At the PBEsol level, CuAgCd2Ga2Se6 (space group P1, triclinic) shows an enthalpy of formation of -0.45 eV/atom.

According to MACE-MPA-0 (machine-learned potential), Pt3Se8 (space group R-3, rhombohedral) has an enthalpy of formation of -0.24 eV/atom.

At the rigid-ion Morse (force field) level, gahnite (zinc aluminate) (-2.25% uniaxial strain along [110]) shows a lowest ω_opt(Γ) (< 0 if imaginary) of 190.7 cm⁻¹.

At the r2SCAN level, Fe4AlGe3 (space group Im-3m, cubic) shows a N(E) within ~0.4 eV of E_F of 0.425 states/eV per atom, a highest Gamma-point phonon wavenumber of the calculated cell of 376.6 cm⁻¹ and a ΔH_mix relative to FeAl (Pm-3m) and FeGe (Pm-3m) of -54.33 meV atom⁻¹.